DFT results

r2SCAN predicts that InGa2BP4 in Cm has a highest Γ-point phonon frequency of the simulation cell of 679.1 cm⁻¹.